Calculated properties

r²SCAN+rVV10 + harmonic transition-state theory on rescaled r²SCAN geometries and vibrations predicts that H migration by the interstitial mechanism in TiSi (Pnma) (no tunneling, in the fastest direction, along [010], under 1 bar of H2, as if the solution stayed dilute and no compound formed) (remark: not checked against measurements) has a log₁₀[Φ/(atoms m⁻¹ s⁻¹)] at 100 °C of 7.5, a log₁₀[Φ/(atoms m⁻¹ s⁻¹)] at 400 °C of 12.7 and a log₁₀[Φ/(atoms m⁻¹ s⁻¹)] at 800 °C of 15.1.
RPBE//rev-vdW-DF2 predicts that the surface reaction CH2CH* + O* ⟶ C2H2* + OH* on the Co(0001) slab has a ΔE‡ from the separately adsorbed reactants of 0.96 eV.
one-shot HSE06 on r²SCAN+rVV10 orbitals and geometries gives a vacuum-separated HfO2 (-111) slab containing 6 cation layers and constructed from the monoclinic structure (space group P21/c) (bare, doped with 1 Mg for Hf and 1 O vacancy per 44 Å² cell, dopants in the second cation layer) (remark: not checked against measurements; the k-mesh can miss a band edge) an IP (surface near the dopants) of 7.77 eV, an IP (far surface) of 7.60 eV, a surface electron affinity on the side of the slab closer to the dopants of 2.80 eV, an electron affinity of the far surface of 2.63 eV and a calculated Eg (counting any surface states) of 4.97 eV.
DFT (r2SCAN) gives Mo impurity at the (11-23) symmetric tilt boundary with [1-100] tilt axis in hexagonal close-packed Ru (one solute atom per 0.83 nm²) (remark: not checked against measurements; the host has moments that may be an artifact) an E_seg^FS (substitutional site in bulk Ru → as-cleaved surface site, negative = bound) of -0.09 eV.
ωB97X-D3(BJ) predicts that the reactant-side complex (gas-phase ligand exchange, RhF6 + AlH(CH3)2 → RhHF5 + Al(CH3)2F) (quartet) has a S − S(separated reactants) at 298 K and 1 bar of -137.4 J/(mol K), a F–Al bond length (additional bond between the reactants) of 1.91 Å, a MBO(F–Al) for the additional bond between reactants 1 and 2 of 0.45, a Σq_Hirshfeld (atoms of reactant 1) of -0.20 e and an excess of spin-up over spin-down electrons on the first reactant's atoms of 2.01.
HSE06 ΔSCF on r²SCAN+rVV10 geometries predicts that a C atom (bonded to 3 H and N; C-N 1.50 Å) of intact adsorbed Hf(NEtMe)4 on dried a-SiO2 with strained, exposed Si atoms and 1.4 free OH groups per nm² (coverage 0.69 per nm²) (remark: its lab check passed, but had no case like this; one small patch, and a learned potential made the glass; the surface is metastable, as it has a lower form; at best metastable, as a reacted form is lower) has a C 1s BE (vs. E_vac of the adsorbate-free surface, one-point calibration to experiment) of 291.68 eV.
DD-r²SCAN gives a vacancy of Si in zinc-blende SiGe (F-43m) (an ordered alloy, net spin 1 μB at charge +1 and 0 μB at charge 0) (remark: the spin is unsure) a trap level Et − Ev (+/0) of 0.14 eV and a trap depth Ec − Et (+/0) of 0.96 eV.
ωB97M-V/SMD//B3LYP-D4 with no outer waters gives Fe(C4H5NO4)(H2O)3⁺ (aq) (octahedral, sextet, ligand bound by 1 amine N and 2 carboxyl O; ligand, in any protonation state: L-aspartate) a smallest Fe–O_carboxyl WBI of 0.36, a highest WBI among the bonds from Fe to the ligand's carboxyl O atoms of 0.41, a Fe–N(amino) WBI of 0.29, a Fe–Ow Wiberg bond index (min) of 0.20 and a largest Wiberg index between iron and any aqua ligand of 0.21.
r²SCAN+rVV10 predicts that (Sr, H) co-doped rutile TiO2 (1 Ti-site Sr and 2 interstitial H in 16 f.u.) (lowest arrangement found, stress-free, space group P1) (remark: not checked against measurements; the rutile cell can't hold a distortion that may lower it) has an effective number of neighbours coordinating strontium of 6, a largest Sr displacement magnitude u_max from ideal positions of 0.28 Å, a largest O displacement magnitude u_max from ideal positions of 0.54 Å, a ⟨H–X⟩ bond length of 0.981 Å, a minimum H bond distance d_min of 0.979 Å and an effective number of neighbours coordinating hydrogen of 1.
PBE0-D3(BJ) predicts that the gas-phase reaction PHMe2 → PMe2 + H has a P-L bond length in the reactant (L = leaving ligand, bound through H) of 1.421 Å, a total Wiberg-Mayer bond order to the leaving ligand of 0.96, a relaxed bond force constant k_relaxed for the bond that dissociates of 324 N/m, a net Bader charge on the leaving group in the reactant of -0.54 e and a bond snapping energy (electronic, unrelaxed fragments) of 342 kJ mol⁻¹.
DFT (r2SCAN) predicts that the (21-30)-plane 180° domain wall of wz-InN (an IDB* with a kink every 2½ cells, whose step moves those kinks) (remark: not checked against measurements; one structure has almost no gap) has a γDW of 236.2 mJ/m² and a domain-wall migration barrier per unit area of 134.3 mJ/m².
r²SCAN+rVV10 gives SiMe3Cl adsorbed on bare amorphous InGaZnO4 (coverage 0.86 per nm², intact) (remark: not checked against measurements; one small patch, and a learned potential made the glass; at best metastable, as a reacted form is lower in r2SCAN+rVV10) an E_ads (negative for stable adsorption) of -1.19 eV.